First-principles data

- cubic FeNi<sub>3</sub>(111)/hexagonal V<sub>2</sub>AlC(0001) junction: r2SCAN+rVV10 ideal work of separation 5.13 J/m², shortest interatomic distance across the interface 2.30 Å, ΔΦ (film relative to the substrate) 0.221 eV